Formula & Symmetry & Case & Theory & Remark & Result \\
\hline
amorphous phase of In-Ga-Zn-O with 3:1:1 cation stoichiometry & - & Ga atom (bonded to 4 O; 3.40 Å from the defect) at an O vacancy holding two H (charge 0; as two H on metals; the missing O was bonded to 2 In and 1 Ga; nearest metals In at 1.8 Å, Ga at 2.0 Å, In at 2.9 Å, Zn at 3.1 Å and In at 3.3 Å) & HSE06 on r²SCAN geometries & such values missed their lab check; a learned potential made the glass; includes a lasting rearrangement of the glass & quadrupole coupling C_Q of ⁷¹Ga -17.5 MHz \\
GaN & - & Fe_Ga-N_i, charge -1, spin 3/2, about Cs symmetry, nucleus: Ga with 4 N at 1.89 to 1.96 Å, 3.19 Å from the atom with the most spin, mean of 2 alike & r²SCAN on HSE06 geometries & - & quadrupole coupling eQVzz/h of ⁶⁹Ga -13.8 MHz; net spin on the atom (in its Voronoi cell) 0.007 electrons \\
Ge & - & Se_Ge center, lowest-energy structure taken separately for each charge & DD-r²SCAN & - & isotropic principal value of the elastic dipole (positive if it expands the crystal) (charge +1, Fermi level at the valence band top) 5.2 eV \\
Si2H6* → SiH3SiH2* + H* on Cl-precovered, Si-terminated NiSi2(111) (9.5 Cl/nm²) & - & simulation cell of 1.15 nm² in the surface plane & harmonic transition-state theory on rev-vdW-DF2 & this method missed its lab check on clean surfaces' barriers; the surface itself rearranges; the layer rearranges into a higher form than its reference, and a lower one may exist & log10 of the forward rate constant in s⁻¹ (200 °C) -4.6; log10 of the forward rate constant in s⁻¹ (300 °C) -1.8; log10 of the forward rate constant in s⁻¹ (400 °C) 0.1; log10 of the backward rate constant in s⁻¹ (300 °C, per site at unit coverages) 5.9; log10 of the reaction probability per collision from the gas (300 °C, if the layer doesn't block it) -14.6 \\
GaF3 (01-12) facet at its site of sixfold coordination & - & ligand transfer F* + TiCl4 → Cl* + TiFCl3, which hands Cl to a top Ga atom (originally bonded to 6 F), lateral cell area of 2.01 nm² & rev-vdW-DF2//r²SCAN+rVV10 & not checked against measurements & energy of the most strongly bound state found (relative to the separated reactants) -1.63 eV; reaction energy (from the most strongly bound state found to the separated products) 1.36 eV \\
Pd2Al3 & No. 164 & D513, (10-11) plane sheared toward [-12-10], other stresses relaxed & PBEsol & the same calculation in r2SCAN missed its lab check; the indices depend on the axes' setting, which may be turned 180° about c from the usual one; in r2SCAN an instability sets in before the peak & ideal shear strength (first peak of the true stress) 12.9 GPa \\
gas-phase dissociative ionization e⁻ + YH(tBu)2 → Y(tBu)2⁺ (rearranged) + H + 2 e⁻ & - & - & PBE0-D3(BJ)//ωB97X-D3(BJ) & not checked against measurements & thermochemical threshold energy at 0 K 7.76 eV \\
SiHI2 adsorbed on (111)-oriented, Ni/Si-terminated NiSi after prior adsorption of 8.6 CO per nm² & - & simulation cell of 1.16 nm² in the surface plane & optB88-vdW//rev-vdW-DF2 & the same calculation in rev-vdW-DF2 missed its lab check on clean surfaces; the layer rearranges into a higher form than its reference, and a lower one may exist; an adsorbed state may be short-lived & change in adsorption energy from the clean surface (positive if weaker) 1.59 eV \\
HfO2 & No. 29 & Sr_Hf-Sr_Hf, charge -1, spin 1/2, about C1 symmetry, nucleus: Sr with 8 O at 2.31 to 3.12 Å, part of the defect, 3.35 Å from the atom with the most spin & HSE06 & the electron may be partly the host's own & quadrupole coupling eQVzz/h of ⁸⁷Sr -60.9 MHz; field-gradient asymmetry η 0.76; net spin on the atom (in its Voronoi cell) 0.000 electrons \\
Hf on Si's site near the interface of orthorhombic Hf0.5Zr0.5O2(100) on amorphous SiO2 & - & 1.0 Å into the amorphous SiO2 from interface 2, at a site bonded to 5 O, Fermi level at the VBM of orthorhombic Hf0.5Zr0.5O2, against hcp Hf and Si & HISS & one site in one model; a hybrid's energy for a metal is a doubtful reference; not checked against measurements & formation energy (charge +2) -6.37 eV; formation energy (charge +1) -3.77 eV; formation energy (charge 0) -1.87 eV \\
amorphous phase of In-Ga-Zn-O with 1:3:2 cation stoichiometry & - & O atom (bonded to 1 In and 2 Zn; 3.95 Å from the defect) at an O vacancy (charge 0; the missing O was bonded to 2 In, 1 Ga and 1 Zn; nearest metals In at 1.8 Å, Zn at 1.9 Å, In at 2.3 Å, Zn at 3.2 Å and Ga at 3.2 Å) & HSE06 on r²SCAN geometries & such values missed their lab check; a learned potential made the glass; includes a lasting rearrangement of the glass & quadrupole coupling C_Q of ¹⁷O 5.77 MHz \\
SiMe3Cl adsorbed on InP(100)-(2×2), ending in P dimers with one H each & - & non-dissociative adsorption, θ = 0.72 nm⁻² & r²SCAN+rVV10 & not checked against measurements & adsorption energy (negative if bound) -0.55 eV \\
the reaction Mo(N(CH3)2)4(g) + 17/6 AlH3(N(CH3)3)(g) → Mo(s) + 17/6 AlH2(N(CH3)2)(g) + 17/6 N(CH3)3(g) + HN(CH3)2(g) + 3/4 H2(g) + 1/12 N2(g) + 1/3 CH4(g) & - & - & RPBE//rev-vdW-DF2 & this method missed its lab check, putting depositions too far uphill & electronic reaction energy -1.35 eV; reaction free energy with each gas at 1 bar (200 °C) -4.28 eV; reaction free energy with each gas at 1 bar (300 °C) -4.85 eV; reaction free energy with each gas at 1 bar (400 °C) -5.43 eV \\
β-Si3N4 (0001) surface holding 6.0 F atoms and 6.0 NH species per nm² & - & C atom (bonded to 3 H and C; 1.6 Å above the adsorbate-free surface's top heavy atom) of intact adsorbed AlEt3, adsorption density 0.67 nm⁻² & HSE06 ΔSCF on r²SCAN+rVV10 geometries & its lab check passed, but had no case like this; at best metastable, as a reacted form is lower & core-level C 1s binding energy (from the vacuum level of the adsorbate-free surface, calibrated to one measured line) 289.37 eV \\
wurtzite AlN co-doped with Mg (16.7% of cation sites) and Zr (16.7% of cation sites) & - & (0001) epitaxial film, biaxial strain of +1%, alloy modelled by one Al32Mg8Zr8N48 SQS, spatially uniform P reversal passing through hexagonal BN-like layers & r²SCAN+rVV10 & - & mean travel of the anions relative to the cations 1.038 Å; effective charge of an anion over its travel -3.02 e \\
diamond(100)-(2×1), with one H on each dimer atom & - & etch step (*C)2(*CH)CH + Br(g) → (*C)2(*CH)C• + HBr(g) (Br• taking H), 1.01 nm² cell & HSE06-D3(BJ)//r²SCAN+rVV10 with a CCSD(T) cluster correction & not checked against measurements; the gas has taken charge in one state, which semilocal DFT tends to put too low; without the halogen atom's spin-orbit coupling & adsorption energy before reaction (negative if bound) -0.41 eV \\
bare m-ZrO2(001) surface & - & ordered monolayer of the phosphonic acid C6H7O3P (R-PO(OH)2 → RPO3H* + H*, R = phenyl, H* on a surface anion), packing density 2.48 molecules/nm², 2 per supercell & optB88-vdW on rev-vdW-DF2 geometries & this kind of calculation missed its lab check; such changes were mostly too negative; the surface may rebuild to a lower form; protons moved, so the layer isn't quite the equation's product; includes a rearrangement of the surface & change in work function on coating (the step in the vacuum level, with no band bending) -2.00 eV \\
reaction Ir(MeCp)(cod)* → Ir(MeCp)* + cod* on Ir(111) precovered with 5.6 CO per nm² & - & 1.61 nm² cell, cod: 1,5-cyclooctadiene & RPBE//rev-vdW-DF2 & a lower path, on which other bonds change too, may exist; DFT didn't follow the whole path; the reactant is unbound in this method, so this means little & activation barrier from the adsorbed reactant 2.55 eV \\
amorphous phase of In-Ga-Zn-O with 10:1:1 cation stoichiometry & - & In atom (bonded to 6 O; 3.65 Å from the defect) at an O vacancy with one H 3.3 Å away (charge -1; as H on metal; the missing O was bonded to 2 Ga and 1 Zn; the metals nearest to the vacant site are Ga at 1.6 Å, In at 2.0 Å, Ga at 2.2 Å, Zn at 3.3 Å and In at 3.7 Å) & LAK on r²SCAN geometries & such values missed their lab check, which had only other elements; a learned potential made the glass; it may ionize in a larger cell; metals trap two of the electrons, and in HSE06 such forms are almost never as stable as charge +1; includes a lasting rearrangement of the glass & quadrupole coupling C_Q of ¹¹⁵In 280 MHz \\
zinc-blende GeSi & - & Ir_Si center, modeled as ordered, q = +1 defects at 1E20/cm³, 300 K, single-mode relaxation-time approximation, no phonon scattering by electrons or holes & HSE06 (partly with r²SCAN force constants) + T-matrix and Boltzmann transport & the same calculation in r2SCAN missed its lab check on dopants that give free carriers; from a small supercell, whose images affect the defect strongly; the real, disordered material conducts heat much less well & phonon frequency (below which 50% of the heat is carried) 1.7 THz; phonon mean free path (below which 50% of the heat is carried) 120 nm \\
amorphous phase of In-Ga-Zn-O with 3:2:1 cation stoichiometry & - & O atom (neighbours Ga at 1.79 Å (which has 4 O), Zn at 1.99 Å (5 O), In at 2.17 Å (6 O); 3.92 Å from the defect) at an O vacancy (charge 0; the missing O was bonded to 2 In, 1 Ga and 1 Zn; nearest metals In at 1.7 Å, Ga at 1.8 Å, Zn at 2.2 Å, In at 2.4 Å and In at 3.4 Å), broadened by 1 eV, energy scale aligned to the experimental peak of ZnO & LAK with a full core hole on r²SCAN geometries & such values missed their lab check; a learned potential made the glass & onset of the O K-edge absorption (where the cross-section reaches 0.25 Mb) 531.59 eV; centroid of the O K-edge absorption (over 528 to 548 eV) 538.41 eV; peak energy of the O K-edge absorption (1st of 3 peaks) 534.7 eV; peak energy of the O K-edge absorption (2nd of 3 peaks) 536.6 eV; peak energy of the O K-edge absorption (3rd of 3 peaks) 539.1 eV \\
the reaction Al(N(CH3)2)3* → Al(N(CH3)2)2* + N(CH3)2* on Al-terminated RuAl(100) precovered with 1.9 dmbd per nm² & - & 1.61 nm² cell, dmbd: 2,3-dimethylbutadiene & rev-vdW-DF2 & the layer rearranges into a higher form than its reference, and a lower one may exist & Al-N distance in the transition state (breaking bond) 3.18 Å; magnitude of the transition state's imaginary frequency (rigid slab) 109 cm-1; net Bader charge on the adsorbate in the transition state -0.50 e; zero-point correction to the forward barrier 0.07 eV \\
supported Mg_6 cluster on Ru(0001) with a quarter-monolayer (2×2) adlayer of hcp-site O & - & energetically best mounded or standing shape & r²SCAN+rVV10 & the slab's magnetism may be an artefact & shortest Mg-Mg distance within the cluster 2.94 Å; shortest distance to a surface O atom 1.96 Å; net Bader charge on the cluster 5.75 e; net Hirshfeld spin moment on the cluster 1.2 μB; adhesion energy against the free cluster frozen in this shape (positive if bound) 10.71 eV \\
Rh(CH2CHCH2)(CO)2(ads) → Rh(CO)2(ads) + CH2CHCH2(ads) on H-covered Rh(111), initial H coverage 9.9 atoms nm⁻² & - & simulation cell of 1.01 nm² in the surface plane & RPBE//rev-vdW-DF2 & the barrier may be too high, as the path starts above the reactants' lowest state & activation barrier from the adsorbed reactant 1.66 eV; energy of the transition state relative to the gas-phase reactant 0.34 eV; energy of the transition state less that on the clean surface, both relative to the gas 1.04 eV \\